We ran r²SCAN on In3 Zr1 (I4/mmm, #139) and found that its work of adhesion Wad on Zn(0001) (r2SCAN) is 1.00 J/m2, its interface energy γ_int with the (0001) face of zinc from r²SCAN is 0.39 J/m2 and its ratio of work of adhesion to work of cohesion for the interface with Zn(0001) (DFT-r2SCAN) is 1.29.
We ran r²SCAN on C4 Ta3 Zr1 (Pm-3m, #221) and found that its work of adhesion Wad on Zn(0001) (r2SCAN) is 0.91 J/m2 and its ratio of work of adhesion to work of cohesion for the interface with Zn(0001) (DFT-r2SCAN) is 1.168.
When Al1 Ge1 Mo1 (P3212, #153) is calculated with r²SCAN, the work of adhesion Wad on Zn(0001) (r2SCAN) is 2.33 J/m2.
We ran r²SCAN on Mo1 P1 Zr1 (P-62m, #189) and found that its work of adhesion Wad on Zn(0001) (r2SCAN) is 2.05 J/m2 and its ratio of work of adhesion to work of cohesion for the interface with Zn(0001) (DFT-r2SCAN) is 2.639.
When Bi1 Cu1 O1 Te1 (P4/nmm, #129) is calculated with r²SCAN, the work of adhesion Wad on Zn(0001) (r2SCAN) is 0.38 J/m2, the interface energy γ_int with the (0001) face of zinc from r²SCAN is 0.34 J/m2 and the ratio of work of adhesion to work of cohesion for the interface with Zn(0001) (DFT-r2SCAN) is 0.492.
When Cr2 O3 (R-3c, #167) (partner: Zn(0001), face: (0 1 2)) is calculated with r²SCAN, the work of adhesion Wad on Zn(0001) (r2SCAN) is 0.72 J/m2, the ratio of work of adhesion to work of cohesion for the interface with Zn(0001) (DFT-r2SCAN) is 0.925 and the interface energy γ_int with the (0001) face of zinc from r²SCAN is 1.30 J/m2.